{"formula": "amorphous 1:4:1 indium-gallium-zinc oxide", "case": "O atom (bonded to 1 In and 2 Ga; 3.87 Å from the defect) at an O vacancy (charge +2; the missing O was bonded to 3 Ga; nearest metals Ga at 2.4 Å, Ga at 2.7 Å, Ga at 2.9 Å, Ga at 3.3 Å and Ga at 3.5 Å)", "xc": "HSE06 on r2SCAN geometries", "remark": "such values missed their lab check; a learned potential made the glass", "nuclear quadrupole coupling constant C_Q of ¹⁷O [MHz]": 3.39}
{"formula": "fluorinated monoclinic HfO2(001), with 7.6 bridging F per nm²", "case": "C atom (bonded to 3 F and C; C-F 1.33 to 1.37 Å, C-C 1.52 Å) of intact adsorbed hexafluoroacetylacetone (enol), coverage 0.95 per nm²", "xc": "r2SCAN ΔSCF on r2SCAN+rVV10 geometries", "remark": "its lab check passed, but had no case like this; one of several forms of this termination; the surface is metastable, as it has a lower form; at best metastable, as a reacted form is lower", "C 1s BE (vs. E_vac of the adsorbate-free surface, one-point calibration to experiment) [eV]": 297.64}
{"formula": "GaAlSb2", "sg": "P-4m2", "case": "Ga-site Ru, an ordered alloy", "xc": "r2SCAN+rVV10", "remark": "this charge state isn't settled", "QTAIM charge of the Ru atom with the defect in the -1 charge state [e]": -0.26}
{"formula": "amorphous ternary oxide containing indium and zinc in a mole ratio of 1 to 5", "case": "O atom (bonded to 4 Zn; 3.81 Å from the defect) at an O vacancy holding two H (charge 0; as two H on metals; the missing O was bonded to 2 In and 2 Zn; nearest metals Zn at 1.9 Å, In at 2.2 Å, In at 2.5 Å, Zn at 2.7 Å and Zn at 3.6 Å)", "xc": "HSE06 on r2SCAN geometries", "remark": "such values missed their lab check; a learned potential made the glass", "nuclear quadrupole coupling constant C_Q of ¹⁷O [MHz]": 2.74}
{"formula": "Al–O bond cleavage in AlCl2(H2O)-OAl(OH)2(H2O) (a cluster model of Al2O3) by OH⁻ in aqueous solution", "case": "3 further explicit waters, etchant at 1 mol/L, hydrolysis", "xc": "ωB97M-V/SMD//B3LYP-D4", "remark": "this method missed its lab check; includes the metal's uptake of water; the metal may hold too few waters; forms with a further bridge, which can be much lower, were left out", "ΔG(separated reactants → reactant complex) at 25 °C [kJ/mol]": -77.5, "Gibbs free energy of activation for Al–O bond cleavage at 25 °C relative to the separated reactants [kJ/mol]": -47.6, "relative Gibbs energy of the post-reaction complex (25 °C, separated reactants as zero) [kJ/mol]": -71.9}
{"formula": "aniline adsorbed on α-cristobalite SiO2(101) with 4.9 OCH3 per nm²", "case": "coverage 0.61 per nm², reacted: split into C7H9N (with CH3 from the surface, unbound) and H (on O), 1 N-H bond opened", "xc": "HSE06-D3//r2SCAN+rVV10", "remark": "not checked against measurements; other products may be lower", "reactive adsorption energy relative to the gas-phase molecule (negative = exothermic) [eV]": -1.06}
{"formula": "thermal ALD of NiSi on Ni/Si-terminated NiSi(010) (axes b < a < c) from Ni(Me-amd)2, then Si2Cl6, then H2", "case": "doses: 10 Pa for 2 s then 100 Pa for 10 s then 100 Pa for 10 s, with 5 s purges, Me-amd: N,N'-dimethylacetamidinate", "xc": "a mean-field microkinetic model on optB88-vdW//rev-vdW-DF2 (worse than guessing on published processes)", "remark": "this model missed its lab check; growth from the precursor alone may be false; the precursor already loosens a ligand as it lands; the model has no sink for the precursor's carbon, so any that stays limits growth; saturation is unsure, as dense layers rebuild the surface; unlimited, CVD-like growth from an endless supply of gas, off the film's composition, with solid C favoured", "net Ni deposition per ALD cycle at 200 °C [atoms/nm²]": 1.3, "net Si deposition per ALD cycle at 200 °C [atoms/nm²]": 0.00, "net Ni deposition per ALD cycle at 300 °C [atoms/nm²]": 47, "net Si deposition per ALD cycle at 300 °C [atoms/nm²]": 0.014, "net Ni deposition per ALD cycle at 400 °C [atoms/nm²]": 1400, "net Si deposition per ALD cycle at 400 °C [atoms/nm²]": 0.59}
{"formula": "amorphous InGaZnO4 of low density (4.75 g/cm³)", "case": "Zn atom (bonded to 4 O; 3.07 Å from the defect) at an O vacancy holding one H (charge -1; as H on metal; the missing O was bonded to 3 In; nearest metals In at 1.7 Å, In at 1.7 Å, In at 2.2 Å, Zn at 3.1 Å and Zn at 3.3 Å)", "xc": "HSE06 on r2SCAN geometries", "remark": "such values missed their lab check; a learned potential made the glass; it may ionize in a larger cell; metals trap two of the electrons, and in HSE06 such forms are almost never as stable as charge +1", "nuclear quadrupole coupling constant C_Q of ⁶⁷Zn [MHz]": 10.9}
{"formula": "ferroelectric orthorhombic (Pca2_1) Hf0.5Zr0.5O2 (001) film sandwiched between short-circuited LaO-terminated LaNiO3(001) electrodes", "case": "8 cation planes thick, ordered alloy, cubic perovskite LaNiO3 strained to fit the film, abrupt single-domain model, polarization counted from cubic fluorite", "xc": "LDA on r2SCAN+rVV10 geometries", "remark": "the same calculation in HSE06 missed its lab check; the electrode is strained by up to 6.2%; an electrode reconstructed", "Schottky barrier for electrons ΦBn (P away from the contact) [eV]": 2.69, "Φn (P pointing toward the interface) [eV]": 2.31, "EF − EV at the interface that the polarisation points away from [eV]": 1.26, "hole barrier height for polarization directed toward the interface [eV]": 1.64}
{"formula": "NiSi2 (nickel disilicide)", "sg": "Fm-3m", "case": "Si-site Rh, rich limits set by the pure elements or spontaneous vacancies, ignoring other compounds", "xc": "r2SCAN", "remark": "not checked against measurements; may not be converged with the cell's size", "Rh impurity formation energy in the Ni-rich limit, referenced to bulk Rh [eV]": -1.51, "Rh impurity formation energy in the Si-rich limit, referenced to bulk Rh [eV]": -1.34}
{"formula": "reaction 5 ZrSi2(s) + Zr(N(CH3)2)4(g) → 2 ZrSi(s) + 8 SiC(s) + 4 ZrN(s) + 12 H2(g)", "xc": "rev-vdW-DF2", "remark": "this method missed its lab check, putting depositions too far uphill", "reaction energy from total electronic energies [eV]": -7.94, "ΔG_rxn (200 °C, each gas at 1 bar) [eV]": -15.69, "ΔG_rxn (300 °C, each gas at 1 bar) [eV]": -16.76, "ΔG_rxn (400 °C, each gas at 1 bar) [eV]": -17.86}
{"formula": "SiC (silicon carbide)", "sg": "P63mc", "case": "Be_Si at a 30° Si-core Shockley partial on the (0001) basal plane, 4H polytype, Burgers vector 1/3⟨1-100⟩, line along ⟨11-20⟩, glide plane (0001), core structure: glide set, with its core atoms paired along the line, one defect per 12.3 Å of line", "xc": "r2SCAN", "remark": "this method missed its lab check in Si", "binding energy to the dislocation (positive = attractive) at a Fermi level 0.44 eV above the VBM [eV]": 3.28, "binding energy to the dislocation (positive = attractive) at a Fermi level 2.44 eV above the VBM [eV]": 0.32}
{"formula": "hydroxylated α-Al2O3(0001), with 15.3 bridging OH per nm²", "case": "band of the O-H stretch of OH bonded to two Al (the lower in wavenumber of 2 such; one mode per cell) at the reacting site before the step Ru(chd)(CO)3 → Ru(chd)(CO)2* + CO (chd = 1,3-cyclohexadiene), 1.4 nm² cell", "xc": "rev-vdW-DF2", "remark": "such values missed their lab check in r2SCAN+rVV10", "harmonic frequency [1/cm]": 3672}
{"formula": "(CH3)2NNH2(a) → CH3N(CH2)NH2(a) + H(a) on Ru(0001) precovered with 1.3 2,4-dimethylpentadienyl/nm²", "case": "1.59 nm² cell, dmpd: 2,4-dimethylpentadienyl", "xc": "harmonic transition-state theory on RPBE//rev-vdW-DF2", "remark": "may be too fast, as any rise to the separated fragments isn't counted", "log10 of the forward rate coefficient in s⁻¹ at 200 °C": 5.1, "log10 of the forward rate coefficient in s⁻¹ at 300 °C": 6.5, "log10 of the forward rate coefficient in s⁻¹ at 400 °C": 7.4}
{"formula": "reaction Rh(acac)(cod)* → Rh(cod)* + acac* on Rh(211) precovered with 7.9 NH per nm²", "case": "1.78 nm² cell, acac: acetylacetonate, cod: 1,5-cyclooctadiene", "xc": "r2SCAN+rVV10//rev-vdW-DF2", "remark": "the same calculation in rev-vdW-DF2 missed its lab check on clean surfaces' barriers; any barrier to entering the layer is left out; the slab's lower magnetic state isn't used", "transition-state energy referenced to the vapour-phase reactant [eV]": -0.67}
{"formula": "Be and Ti co-doped wurtzite AlN (8.33% and 8.33% of cation sites, respectively)", "case": "stress-free, one quasi-random Al40Be4Ti4N48 cell, lowest unconstrained path found for polarization reversal in 48 formula units", "xc": "LDA", "remark": "not checked against measurements", "ΔEsw (switching barrier) [meV per formula unit]": 77.0}
{"formula": "GaN (gallium(III) nitride)", "case": "complex formed by a Ga vacancy and Ga-site Cd, net spin 2 μB at charge 0 and 3 μB at charge -1, in a metastable form at charge 0", "xc": "HISS", "remark": "the same atoms are lower as another defect; may be a broken-symmetry spin state; the spin is unsure; such values missed their lab check", "Franck–Condon energy EFC in final charge state 0, from the ground-state geometry of initial charge state -1 [eV]": 0.70, "S (q = 0, from the q = -1 geometry)": 17, "effective harmonic phonon energy of the q = 0 potential energy curve in the 0/-1 configuration coordinate diagram [meV]": 36, "Franck–Condon energy EFC in final charge state -1, from the ground-state geometry of initial charge state 0 [eV]": 0.65, "S (q = -1, from the q = 0 geometry)": 15, "effective harmonic phonon energy of the q = -1 potential energy curve in the 0/-1 configuration coordinate diagram [meV]": 37}
{"formula": "SiCl4* dissociation to SiCl3* + Cl* over Cl-precovered (4.8 nm⁻²), Si-terminated tetragonal WSi2(112)", "case": "1.24 nm² cell", "xc": "rev-vdW-DF2", "remark": "this method missed its lab check on clean surfaces' barriers; the barrier may be too high, as the path starts above the reactants' lowest state; the surface itself rearranges; the layer rearranges into a higher form than its reference, and a lower one may exist; the clean surface's value is doubtful", "transition-state destabilization relative to the clean surface, both energies referenced to the gas (positive = less stable) [eV]": 1.40}
{"formula": "GaAs (gallium(III) arsenide)", "case": "complex formed by a H interstitial defect and Ga-site Sn, charge +1, spin 1/2, about C3v symmetry, nucleus: As with 3 Ga at 2.47 Å and 1 Sn at 2.60 Å, 2.6 Å from the atom with the most spin, mean of 3 alike", "xc": "HSE06", "remark": "this charge is never the stable one; the isotropic part lacks core polarization; in a test radical the isotropic part was over 25% off the all-electron value", "isotropic hyperfine coupling to arsenic-75 [MHz]": 28.4, "⁷⁵As anisotropic HFCC (A∥ − A_iso)/2 [MHz]": 27.1}
{"formula": "reaction Sc(Me-amd)Cp2* → Sc(CH3NC(CH3)NCH2)Cp2* + H* on Al/Sc-terminated Al3Sc(111) precovered with 3.4 C2H5 per nm²", "case": "2.03 nm² cell, Me-amd: N,N'-dimethylacetamidinate", "xc": "RPBE//rev-vdW-DF2", "transition-state energy referenced to the vapour-phase reactant [eV]": 2.24}
{"formula": "F absorbed interstitially just under the Si-terminated (112) surface of MoSi2 (tetragonal)", "case": "the most weakly bound atom of an adsorbed layer of 9.7 F atoms/nm² (8 per cell), with the others left on the surface, most stable site up to 2.15 Å deep", "xc": "rev-vdW-DF2", "height h of F above the top atoms of the bare surface [angstrom]": -2.31, "closest fluorine–silicon contact distance [angstrom]": 1.76, "closest fluorine–molybdenum contact distance [angstrom]": 2.15, "minimum separation between this F and the remaining F adatoms [angstrom]": 4.01, "net charge on fluorine (Bader partitioning) [e]": -0.94}
{"formula": "O2 adsorbed on bare TiC(100)", "case": "coverage 0.82 per nm², reacted: split into 2 × O (on C and Ti), 1 O-O bond opened", "xc": "r2SCAN+rVV10", "remark": "this method missed its lab check; other products may be lower", "reactive adsorption energy relative to the gas-phase molecule (negative = exothermic) [eV]": -5.13}
{"formula": "*MoF5 → *MoF4 + *F on Mo(110) predosed with silicon to 10.7 atoms nm⁻²", "case": "1.12 nm² cell", "xc": "rev-vdW-DF2", "remark": "this method missed its lab check on clean surfaces' barriers", "transition-state energy referenced to the vapour-phase reactant [eV]": -2.41, "transition-state destabilization relative to the clean surface, both energies referenced to the gas (positive = less stable) [eV]": 1.50}
{"formula": "AlF3* on Al-terminated NiAl(100)", "xc": "rev-vdW-DF2", "vibrational zero-point energy change accompanying adsorption [eV]": 0.01, "net Bader charge of the adsorbate [e]": -1.22, "ΔWF on adsorption, 1.0 nm² per adsorbate [eV]": 0.77, "highest harmonic wavenumber of the adsorbate [1/cm]": 815}
{"formula": "AlN in non-crystalline form", "case": "reaction Al-N + CH3OH → Al-OCH3 + H-N of one molecule with one Al-N bond, at one 1.86 Å bond picked for a low transition state, with the attacked Al bonded to 4 N, and the leaving N to 4 Al at angles of 86°, 107° and 162° to the bond", "xc": "PBE0-D3(BJ) on r2SCAN+rVV10 geometries", "remark": "a learned potential made the glass; the molecule falls apart with no barrier; the attacked bond doesn't fully break", "computed Eg (supercell, Γ, product state) [eV]": 4.30}
{"formula": "AlHCl2 adsorbed on Al/Cu-terminated θ-CuAl2(101)", "xc": "r2SCAN+rVV10//rev-vdW-DF2", "remark": "the same calculation in rev-vdW-DF2 missed its lab check on binding energies", "adsorption Gibbs free energy ΔG_ads(T, p) at T = 200 °C and p = 10 Pa, harmonic approximation [eV]": -0.32, "adsorption Gibbs free energy ΔG_ads(T, p) at T = 300 °C and p = 10 Pa, harmonic approximation [eV]": -0.06, "adsorption Gibbs free energy ΔG_ads(T, p) at T = 400 °C and p = 10 Pa, harmonic approximation [eV]": 0.19}
{"formula": "CO on Ir(100)", "case": "1.19 nm² cell", "xc": "rev-vdW-DF2", "remark": "the surface itself rearranges; a forced packing, past saturation", "φ (coverage 18.5 nm⁻²) [eV]": 6.64, "q_Bader per adsorbate (average, 18.5 nm⁻²) [e]": -0.15}
{"formula": "amorphous 5:1:6 indium-gallium-zinc oxide", "case": "Zn atom (neighbours O at 1.94, 1.99 and 2.14 Å; H at 1.58 Å; nearest metal Zn at 2.77 Å; 1.58 Å from the defect) at an O vacancy with one H 3.7 Å away (charge -1; as H on metal; the missing O was bonded to 2 In and 2 Zn; the metals nearest to the vacant site are Zn at 1.8 Å, In at 2.0 Å, Zn at 2.3 Å, In at 2.7 Å and In at 3.4 Å)", "xc": "LAK on r2SCAN geometries", "remark": "such values missed their lab check; a learned potential made the glass; it may ionize in a larger cell; metals trap two of the electrons, and in HSE06 such forms are almost never as stable as charge +1", "nuclear quadrupole coupling constant C_Q of ⁶⁷Zn [MHz]": 24.5, "asymmetry parameter of the nuclear quadrupole interaction": 0.65}
{"formula": "beta-Ga2O3", "sg": "C2/m", "case": "F on O's site next to Li on Ga's site, charge 0, spin 1/2, on the Ga site with 4 O at a mean 1.84 Å and the O site with 3 Ga at a mean 1.91 Å, about C1 symmetry, nucleus: Ga with 4 O at 1.83 to 1.86 Å, 3.33 Å from the atom with the most spin", "xc": "DD-PBE0 on HSE06 geometries", "remark": "the isotropic part lacks core polarization", "Fermi contact term for ⁶⁹Ga [MHz]": -13.8, "Ga-69 dipolar hyperfine constant A_dip (A∥ = A_iso + 2A_dip) [MHz]": 0.49}
{"formula": "Si (silicon)", "case": "complex formed by a substitutional Te atom and a substitutional Pt atom, net spin 0 μB at charge +2 and 1 μB at charge +1", "xc": "DD-r2SCAN", "remark": "such values missed their lab check", "photon energy of vertical emission on electron capture at charge +2, if radiative [eV]": 0.79, "vertical photoionization energy for electron emission from charge state +1 [eV]": 1.05, "vertical transition energy for radiative hole capture, initial charge state +1 [eV]": 0.10, "Franck-Condon photoionization energy for hole release from charge +2 [eV]": 0.36}
{"formula": "SiH3N(CH3)2* dissociation to N(CH3)2* and SiH3* on the Si-terminated Mo3Si(110) surface at a precoverage of 16.3 O nm⁻²", "case": "1.35 nm² cell", "xc": "RPBE//rev-vdW-DF2", "remark": "the barrier may be too high, as the path starts above the reactants' lowest state; the surface itself rearranges; counts from the reactant's rearranged layer; the top may be too high, as its layer is in a higher form than the reactant's; the search may have missed a lower arrangement of the layer; may include a further rebuilding of the surface; any barrier to entering the layer is left out", "transition-state energy referenced to the vapour-phase reactant [eV]": 1.91}
{"formula": "the third intermediate in the aqueous cleavage of the Si-O bond of Si(OSiH3)F2-OSiH3 (a cluster model of SiO2) by F⁻", "case": "6 further explicit waters, etchant at 1 mol/L, associative path; at this point: adduct", "xc": "ωB97M-V/SMD//B3LYP-D4", "Si-O WBO (bond to leaving group)": 0.54, "charge of the central Si in Knizia's intrinsic atomic orbital scheme [e]": 1.91, "IAO charge on the leaving O [e]": -1.01}